Compound & Case & Functional & Remark & Result \\
\hline
bilayer of H-MoSTe (S-Mo-Te from the bottom) in AbA BaB stacking & sites labeled bottom to top, uppercase for anions and lowercase for cations & optB86b-vdW & not checked against measurements; rough, as the gap is nearly or fully closed; sensitive to the choice of valence shells & vdW gap d$_{vdW}$ (atomic plane to atomic plane) 3.213 angstrom \\
pristine W(110) after an uptake of 3.5 H atoms nm⁻² & recoil ejection of WH from the surface, recoil of 10.88 eV along the outward normal given to the entire WH group with the ligands it shares with neighbours, 10 W–W and 2 H–W bonds to the surface, W 1.06 Å beneath the top atom, cell area 0.85 nm², 0 K, one trajectory, leaving fragment counted as the kicked atoms and ligands that stayed on, excluding any that detached & r2SCAN molecular dynamics & - & F$_{max}$, restoring force on the departing fragment 4.09 eV/Å; rise of the departing fragment at the maximum attractive force 1.76 angstrom \\